Simulation summary

Q: What does r2SCAN+rVV10 give for a Cl atom (in Cl3Ti; bonded to Ti, and to Hf of the surface) of the adsorbed product of the step TiCl3* → TiCl2* + Cl* (earlier: TiCl4 dissociates at its bond to Cl) on clean (1̄11) face of HfO₂ in the monoclinic phase (coverage 0.76 × 10¹⁴ cm⁻²) (remark: the product may have lower forms)?
A: The Cl-Ti bond distance is 2.29 angstrom, the Cl–Hf(surf) bond length is 2.86 angstrom and the vertical position with respect to the top non-H surface atom prior to adsorption is 1.4 angstrom.

Task: estimate the r2SCAN+rVV10 result for a Cl atom (in Cl3Ti; bonded to Ti, and to Ge of the surface) of the adsorbed product of the step TiCl4 → TiCl3* + Cl* on bare (100)-oriented germanium surface with asymmetric dimers in a primitive (2×2) pattern (coverage 0.78 × 10¹⁴ cm⁻²) (remark: the product may have lower forms).
Answer: Cl-Ti bond distance 2.36 angstrom, Cl–Ge(surf) bond length 2.45 angstrom and vertical position with respect to the top non-H surface atom prior to adsorption 1.5 angstrom